Simulation summary

[ωB97M-V/SMD//B3LYP-D4 with 12 explicit outer waters] aqueous C10H13N2O8³⁻, singlet, protonated at amine N; ligand, in any protonation state: ethylenediaminetetraacetate: mean sum of IAO partial charges on the outer water molecules = -0.96 e
[PBEsol + defect scattering theory] MoSi2 in I4/mmm, V on Mo's site (remark: not checked against measurements; only the initial slope, as a whole at.% may add far less; may not be converged with the cell's size): orientationally averaged specific residual resistivity (dilute limit) = 14.2 μΩ cm per at.%
[r2SCAN ΔSCF] amorphous InGaZnO4, O atom (neighbours Ga at 1.83 Å (which has 4 O), Zn at 1.90 Å (4 O), In at 2.17 Å (5 O)), defect-free, quenched sample 4 (remark: not checked against measurements; a learned potential made the glass): O 1s core-level binding energy shift relative to the O average in the defect-free film = 0.22 eV
[transition-state theory on rev-vdW-DF2//r2SCAN+rVV10] SiO₂ (amorphous, OH surface density 4.1/nm²), etch step (*O)3SiCl + HF(g) → (*O)2SiClF + *OH (HF breaking the Si-O back bond), reacting Si initially has nearest neighbors O at 1.61, 1.63 and 1.64 Å and Cl at 2.01 Å and loses its bond to the one at 1.64 Å, 1.45 nm² cell (remark: r2SCAN+rVV10 missed its lab check on barriers; one patch of a glass that a learned potential made; one site of one small amorphous model; the surface is metastable, as it has a lower form): log10 of the reaction rate per free site in s⁻¹ from the gas phase at 1 Torr and 250 °C = -3.7, log10 of the reaction rate per free site in s⁻¹ from the gas phase at 1 Torr and 600 °C = -1.2, log base 10 of the per-second reaction rate constant of the adsorbed species at 25 °C = -8.4, log base 10 of the per-second reaction rate constant of the adsorbed species at 250 °C = 0.4, log base 10 of the per-second reaction rate constant of the adsorbed species at 600 °C = 5.1
[DFT-r2SCAN] Mo in Im-3m, free-standing 0.91 nm thick (111) film, 10 atomic layers, 300 K, current along [10-1] (remark: not checked against measurements): ballistic conductance per unit width = 6.29 G₀/nm, ballistic conductance per unit area = 0.536 ×10¹⁵ S/m², conductance per unit cross section relative to bulk in the ballistic limit = 0.466, CRTA conductivity divided by the bulk value at identical τ = 0.182
[B2GP-PLYP-D3(BJ)//ωB97X-D3(BJ)] gas-phase electron-impact dissociative ionization ZnBrI + e⁻ → Br⁺ + ZnI + 2e⁻ (remark: not checked against measurements): 0 K thermochemical limit for the reaction = 15.41 eV
[HSE06 ΔSCF on r2SCAN geometries] alpha-alumina, Si_Al–Ge_Al, charge -2, atom: O with 1 Si at 1.63 Å and 2 Al at 1.84 to 1.86 Å, 1.6 Å from the defect (remark: such values missed their lab check): change in oxygen 1s binding energy from its perfect-crystal value = -0.17 eV
[transition-state theory on HSE06-D3(BJ)//r2SCAN+rVV10] silicon (100)-(2×1) with a single fluorine on each dimer atom, etch step (*Si)2(*SiF)Si• + C2F6(g) → (*Si)2(*SiF)SiF + CF3(CF2)(g) (the dangling bond taking F from C2F6), 1.18 nm² surface cell (remark: this method missed its lab check on barriers; semilocal DFT tends to lower or remove radicals' barriers): log10 of the reaction rate per free site (s⁻¹) from the gas at 1 Torr and 25 °C = -16.7, log10 of the reaction rate per free site (s⁻¹) from the gas at 1 Torr and 250 °C = -8.6, log10 of the reaction rate per free site (s⁻¹) from the gas at 1 Torr and 600 °C = -4.1, log10 of the kinetic constant in s⁻¹ for the adsorbed molecule passing over the barrier at 25 °C = -8.2, log10 of the kinetic constant in s⁻¹ for the adsorbed molecule passing over the barrier at 250 °C = 0.9
[r2SCAN+rVV10//rev-vdW-DF2] AlH3(N(CH3)3) adsorbed on Al/Ni-terminated NiAl(110) precovered with 22.4 Ni per nm², surface cell area 0.94 nm² (remark: the same calculation in rev-vdW-DF2 missed its lab check on clean surfaces; a bond is so stretched that an adsorbate may be little more than its pieces; may include the slab's own magnetism; an adsorbed state may be short-lived; it may split as it lands): adsorption energy E_ads (negative = bound) = -3.43 eV, shift in adsorption energy vs. the clean surface (positive if weaker) = -1.09 eV
[RPBE//r2SCAN+rVV10] Ru (0001) surface, no adsorbates, etch step CF4(g) → CF3 (on 1 Ru) + F (on 3 Ru) (CF4 breaking its C-F bond), 1.01 nm² surface cell (remark: not checked against measurements): activation energy Ea, referenced to the adsorbed state = 1.69 eV, transition-state energy relative to the separated reactants = 1.88 eV, reverse activation energy = 1.71 eV, highest overall barrier between any state and a later state on the energy profile = 1.88 eV
[optB88-vdW//r2SCAN+rVV10] amorphous Si₃N₄, surface groups: 4.3 NH₂/nm² + 4.3 NH/nm², reaction [C6H3N3]H* + RuO4 → [C6H3N3]ORuO2(OH)* at a full inhibitor layer of benzotriazole (bound by benzotriazole + NH2* → C6H4N3* + NH3; 3.4 per nm²), 1.16 nm² supercell (remark: not checked against measurements; its edge-sharing tetrahedra may be unusually reactive; one patch of a glass that a learned potential made; the slab has a lower form): transition-state energy relative to the separated reactants = 0.20 eV, activation energy Ea referenced to the adsorbed state = 0.99 eV, reaction energy from the separated reactants to the adsorbed products = -1.34 eV
[one-shot HSE06 on r2SCAN+rVV10 orbitals and geometries] substrate-free ZrO₂ film with a thickness of 8 cation layers, cut parallel to the (010) plane of the polar Pca21 crystal, polar axis: c, in-plane lattice: relaxed, reference area: as cut, adsorbates: none (remark: this method missed its lab check; the k-mesh can miss a band edge): ionization energy from the bulk VBM averaged over both surfaces = 8.42 eV
[r2SCAN+rVV10] monoclinic (P21/c) ZrO2 with Sb on 12.5% of the cation sites and compensating vacancies on 3.12% of the O sites, stress-free, one quasi-random Zr28Sb4O62 cell (remark: not checked against measurements): energy relative to the polar o-phase (Pca2_1) = -15.4 meV per formula unit
[DFT-r2SCAN] a-InGaZnO (In:Ga:Zn = 1:1:4), O atom (bonded to 3 Zn; to 4 Zn without the defect; 1.61 Å from the defect) at an O vacancy holding one H (charge +1; as H on metal; the missing O was bonded to 4 Zn; nearest metals Zn at 2.1 Å, Zn at 2.3 Å, Zn at 2.4 Å, Zn at 2.6 Å and Zn at 3.3 Å) (remark: not checked against measurements; a learned potential made the glass; includes a lasting rearrangement of the glass; without the cell's charged background, about 0.2 eV higher per unit of positive charge; with the core hole its sign may differ): initial-state ΔBE(O 1s) vs. the O mean in the defect-free film = 0.13 eV, O 1s binding energy shift in the initial-state approximation, relative to the same atom without the defect = 0.47 eV
[ωB97M-V/SMD//B3LYP-D4] H₂SO₄-aided reaction of Si(NH₂)₂(OH)-NHSiH₃ (SiN cluster model) with liquid water to break the Si-N bond, reactants plus 3 explicit H2O, preformed etchant complex conc. 1 M, associative mechanism (remark: this method missed its lab check): reactant-complex free energy at 25 °C, referenced to the free reactants = -22.6 kJ mol⁻¹, ΔG‡(TS1) vs. separated reactants (Si–O formation, 25 °C) = -20.7 kJ mol⁻¹, relative free energy ΔG of the adduct IM1 at 25 °C (separated reactants taken as zero) = -52.4 kJ mol⁻¹, Gibbs free energy of the second intermediate (adduct) relative to the separated reactants at 25 °C = -82.3 kJ mol⁻¹, Gibbs energy ΔG of transition state 3 (hydrogen transfer step) with respect to infinitely separated reactants at 25 °C = -53.5 kJ mol⁻¹, Gibbs free energy of the third intermediate (adduct) relative to the separated reactants at 25 °C = -68.4 kJ mol⁻¹
[scalar-relativistic r2SCAN] isolated neutral Cu–Cd diatomic system, lowest-energy state found, separate α and β spatial orbitals: mean-square total spin ⟨S²⟩ at a distance of 0.7 Å = 0.76, mean-square total spin ⟨S²⟩ at a distance of 0.8 Å = 3.76, mean-square total spin ⟨S²⟩ at a distance of 0.9 Å = 3.76, mean-square total spin ⟨S²⟩ at a distance of 1 Å = 3.76, mean-square total spin ⟨S²⟩ at a distance of 1.1 Å = 0.76, mean-square total spin ⟨S²⟩ at a distance of 1.2 Å = 0.77